Computed values

At the r2SCAN+rVV10 level, In4Bi3Sb (Fm-3m, cubic) shows a density ρ of 7.30 g cm⁻³, a ΔE vs. competing phases of 93 meV atom⁻¹, a cohesive energy (E_coh) of 2.61 eV per atom and a density of states at the Fermi level of 0.16 per eV per atom.

At the r2SCAN+rVV10 level, LiMo2O6 (R3) shows a spin polarization P of the electric current (P < 0 for minority spin) of 0.00 %, an RMS Fermi velocity v_F,rms of 5.89 10⁵ m/s, an ω_p,min over all directions of 3.93 eV, a product of bulk resistivity and electron mean free path of 17.5 10⁻¹⁶ Ω m², a (ρλ)_min (best transport axis) of 15.8 10⁻¹⁶ Ω m² and a ρλ along the worst axis of 18.5 10⁻¹⁶ Ω m².

At the r²SCAN level, MgHg2Te3 (Imm2, orthorhombic) shows a calculated bandgap of 0.6 eV.

According to r²SCAN, CoPtSi (F-43m, cubic) has a calculated bandgap of 0.0 eV.

At the r²SCAN level, BaTaO3 (Pm-3m, cubic) shows a ΔE_f of -3.1 eV per atom.

At the Boltzmann equation in PET-MAD, on a structure that the potential relaxed and DFT didn't level, B1 YN (temperature: 300) shows a mean LTC at 300 K (phonon Boltzmann equation, machine-learned force field) of 16.71 W m⁻¹ K⁻¹, a MLIP-BTE lattice thermal conductivity κ_L in the best-conducting direction at 300 K of 16.71 W m⁻¹ K⁻¹, a min. principal κ_L (300 K, BTE, MLIP) of 16.71 W m⁻¹ K⁻¹, a lattice thermal conductivity anisotropy ratio κ_max/κ_min at 300 K (BTE, machine-learned potential) of 1.00, an average lattice thermal conductivity without isotope scattering at 300 K from the Boltzmann transport equation with a machine-learned interatomic potential of 16.71 W m⁻¹ K⁻¹ and an average fractional linewidth Γ/ω at T = 300 K from the phonon BTE with an ML potential of 1.96 %.

At the HSE06, with r2SCAN's spin-orbit correction level, MgZnGe2As4 (I-4, tetragonal) (wavelength: 670, thickness: 2500, diameter: 30, bias: 5, gap: HSE06, bands: semilocal) shows a calculated photodiode band gap of 1.09 eV.

At the r²SCAN level, FeNi5 (Cmmm, orthorhombic) shows a bulk modulus B of 213 GPa.

According to a switching path (energies and Berry phases in r2SCAN), wurtzite CdO has a theoretical polarization switching field of 11.6 MV/cm.

At the r2SCAN+rVV10 level, Ra6Pt2TlBi (Pmn21) shows a volume per atom of 45 Å³/atom.

According to r²SCAN, Y2Zr2O7 (P-1, triclinic) has a ΔE_f of -3.8 eV per atom. As measured, Y2Zr2O7 (Fm-3m) has a formation enthalpy of -3.8838 eV/atom (298 K).

At the Boltzmann equation in PET-OMat, on a structure that the potential relaxed and DFT didn't level, BaCaMgWN4 (P-1, triclinic) (temperature: 300) shows a mean LTC at 300 K (phonon Boltzmann equation, machine-learned force field) of 1.59 W m⁻¹ K⁻¹, a MLIP-BTE lattice thermal conductivity κ_L in the best-conducting direction at 300 K of 1.82 W m⁻¹ K⁻¹, a min. principal κ_L (300 K, BTE, MLIP) of 1.31 W m⁻¹ K⁻¹, a lattice thermal conductivity anisotropy ratio κ_max/κ_min at 300 K (BTE, machine-learned potential) of 1.39, an average lattice thermal conductivity without isotope scattering at 300 K from the Boltzmann transport equation with a machine-learned interatomic potential of 1.59 W m⁻¹ K⁻¹ and an average fractional linewidth Γ/ω at T = 300 K from the phonon BTE with an ML potential of 3.31 %.